ZrVN2 (P3m1, No. 156) was studied in WC, where its E_form equals -1.47 eV per atom.

Within r2SCAN-L, Co3Ni2 (R-3m) (remark: doubtful: it includes the strain energy of another functional's geometry) is found to have an E_form of 0.01 eV per atom.

Within r²SCAN, WIr8 (I4/mmm) is found to have an E_form of -0.16 eV per atom.

CaPtSiGe2 (I4mm, No. 107) was studied in r²SCAN, where its E_form equals -0.61 eV per atom.

MgCe6Sn (P4/mmm) was studied in PBEsol, where its E_form equals -0.09 eV per atom.

Within r2SCAN+D3(BJ), a sheet of ScClI2 (C2/m) (1 layer) is found to have an E_form of -1.92 eV per atom.

Within HSE06, Nb2O2F3 (C2/c, No. 15) (remark: doubtful: it includes the strain energy of another functional's geometry) is found to have an E_form of -2.86 eV per atom.

La8Al2Sb2Se3S (C2/m) was studied in r²SCAN, where its E_form equals -1.55 eV per atom.

Within SOGGA, CaCuAuSiSe4 (C2, No. 5) is found to have an E_form of -0.60 eV per atom.

V3SiC (Cmcm) was studied in HSE06 (remark: doubtful: it includes the strain energy of another functional's geometry), where its E_form equals -0.70 eV per atom.

Ba3NiRu2Ir3As6 (F222, No. 22) was studied in r2SCAN+rVV10 (remark: doubtful: it includes the strain energy of another functional's geometry), where its E_form equals -0.77 eV per atom.

Mg4N2HF (Imma, No. 74) was studied in PET-MAD-S 1.6 (machine-learned potential), where its E_form equals -1.29 eV per atom.

CsRb2MgBr5 (Immm) was studied in r²SCAN, where its E_form equals -2.03 eV per atom.

Within PBEsol, In4GaAl3Sb8 (Cm, No. 8) is found to have an E_form of -0.09 eV per atom.

Cu3AsSe4 (P-43m, No. 215) was studied in HSE06, where its E_form equals -0.22 eV per atom. As measured, Cu3AsSe4 (I-42m) has a formation enthalpy of -157.2 kJ/mol (298 K, EMF).

Within PBEsol, Ti3FeAl3Si2 (P-62m, No. 189) is found to have an E_form of -0.55 eV per atom.

Within rVV10, PdNb2Se2S4 (C2/m, No. 12) is found to have an E_form of -0.86 eV per atom.

Within PET-OMAD-S (machine-learned potential), Na3LiH4Se4 (P2, No. 3) is found to have an E_form of -0.58 eV per atom.

Within HSE06, K2HfH2F4 (Amm2, No. 38) (remark: doubtful: it includes the strain energy of another functional's geometry) is found to have an E_form of -2.47 eV per atom.

Within rev-vdW-DF2, Ta4Nb3 (P6/mmm, No. 191) (remark: doubtful: it includes the strain energy of another functional's geometry) is found to have an E_form of 0.17 eV per atom.

rock-salt YS (Fm-3m) was studied in PBEsol, where its E_form equals -2.16 eV per atom.

Al2B2P3As (P3m1, No. 156) was studied in r²SCAN, where its E_form equals -0.24 eV per atom.

In2S3 (diindium trisulfide) (R-3c, No. 167) was studied in PBEsol, where its E_form equals -0.59 eV per atom. When In2S3 (I41/amd) is measured, the formation enthalpy is -355.8 kJ/mol (298 K).

Within MACE-MPA-0 (machine-learned potential), Fe2PtCo6 (C2/m) is found to have an E_form of -0.01 eV per atom.